With MS1, we obtain for a neutral Hg vacancy in CdHgSe2 (space group I-42d) (32-atom cell) a theoretical widest gap near the Fermi level of 0.359 eV and a theoretical gap between filled and empty levels of 0.000 eV.
With rSCAN, we obtain for Cu4SiGeSe6 (space group #8) (remark: doubtful: it includes the strain energy of another functional's geometry) a formation energy of -0.31 eV per atom.
With LDA, we obtain for CsInBr3 (space group #2) (remark: doubtful: it includes the strain energy of another functional's geometry) a formation energy of -1.43 eV per atom.
With r2SCAN, we obtain for InAu3Sn (space group Pmmn) a volume of 21.4 Å³ per atom.
Calculations on the (11-20) surface plane of In4AlN3P2 (space group #160) (7.3 Å film) with r²SCAN+rVV10 yield an ionization potential of 5.30 eV.
With r2SCAN, we obtain for the (11-20) surface plane of InAl3N4 (space group #160) (8.0 Å film) an electron affinity of 3.73 eV.
Calculations on a Ru-on-Mg substitution (4-fold site) in Mg3BN3 (magnesium boronitride) (space group #194) (1 in 18) with vdW-DF2 (remark: doubtful: it includes the strain energy of another functional's geometry) yield a substitution energy of 5.67 eV.
Calculations on the (010) surface of Mg2GeO4 (space group Pbam) (4.5 Å film) with HISS yield an ionization potential of 7.53 eV.
With r2SCAN, we obtain for a P-on-C substitution (site 2 of 6) in HfNb7C6Si2 (space group #156) (4.17% P) a density of states within about 0.4 eV of the Fermi level of 0.388 states/eV per atom.
Calculations on Ge3Si2 (space group #141) with r2SCAN yield a volume of 21.6 Å³ per atom.
With HSE06, we obtain for CrIrGa2 (space group #225) (remark: doubtful: it includes the strain energy of another functional's geometry) a formation energy of -0.42 eV per atom.
Calculations on ZrTaAu8 (space group Cmmm) with PBEsol (remark: doubtful: it relaxed to a cell whose proportions differ from the given one's by over 8%) yield a density of states within about 0.4 eV of the Fermi level of 0.513 states/eV per atom, a highest zone-centre vibration of the computed cell of 218.6 cm⁻¹ and an energy of mixing from TaAu4 and ZrAu4 in the I4/mmm structure of 62.39 meV/atom.
With LDA, we obtain for FeNiGa6 (space group #31) (remark: doubtful: it includes the strain energy of another functional's geometry) an energy of mixing from NiGa3 and FeGa3 in the P42/mnm structure of -13.90 meV/atom.
Calculations on MoRu2Ni (space group #123) with r²SCAN+rVV10 yield a density of states within about 0.4 eV of the Fermi level of 0.752 states/eV per atom.
Calculations on the (10-10) surface plane of Sr3RhIn3Sn2 (space group #189) (20.0 Å film) with HSE06 yield a work function of 3.11 eV.
With PET-MAD-S 1.6 (machine-learned potential), we obtain for a Si-on-P substitution in NaInP (space group #12) (1 in 12) a substitution energy of 1.48 eV.
Calculations on CaIn2TiO6 (space group R3) with SG4 yield a theoretical widest gap near the Fermi level of 2.704 eV and a theoretical gap between filled and empty levels of 2.704 eV.
With r²SCAN+SOC, we obtain for GeSi2C2Sn (space group #186) (remark: doubtful) a density of states within about 0.4 eV of the Fermi level of 0.109 states/eV per atom.
Calculations on the (1 0 0) surface plane of CoPtNi2 (space group #139) (9.0 Å film) with HSE06 yield a net magnetic moment of 1.11 μB per atom.
With r2SCAN, we obtain for a Ge-on-Ga substitution in Ti2Ru3Ga (space group #164) (1 in 6) a density of states within about 0.4 eV of the Fermi level of 0.489 states/eV per atom.
Calculations on La4Cu4S7O (space group #160) with MACE-MPA-0 (machine-learned potential) yield a highest zone-centre vibration of the computed cell of 466.9 cm⁻¹.
With r2SCAN, we obtain for Co substituting for Ga in D019 Fe3Ga (space group P63/mmc) (1 in 6) a density of states within about 0.4 eV of the Fermi level of 0.705 states/eV per atom, a spin polarisation near the Fermi level of -55.12 %, a net spin moment of the cell of 47.99 μB and a largest spin moment on one atom of 2.775 μB.
With r2SCAN, we obtain for Cu4Al2InBS8 (space group #5) a hole mass (harmonic mean over directions) of 0.936 m_e, a median energy of the optical transitions of 6.155 eV and an energy of mixing from Cu2AlBS4 and Cu2AlInS4 in the I-4 structure of 40.27 meV/atom.
Calculations on O substituting for S in CuAlS2 (space group P-4m2) (1 in 32) with r2SCAN yield a substitution energy of -1.68 eV.